{"formula": "4H-silicon carbide", "sg": "P63mc", "case": "vacancy–chlorine defect pair (Vac_Si–Cl_C), 4H polytype, charge +2, spin 3/2, on the hexagonal site of Si and the quasi-cubic site of C, about Cs symmetry, nucleus: C with 4 Si at 1.88 to 1.89 Å, 2.91 Å from the atom with the most spin, mean of 4 alike", "xc": "r2SCAN on HSE06 geometries", "remark": "a state with opposed spins is lower; the ground state is unsure; in a test radical the isotropic part was over 25% off the all-electron value", "isotropic HFCC for ¹³C [MHz]": 7.15, "¹³C anisotropic hyperfine parameter b (A∥ = a + 2b) [MHz]": 1.77}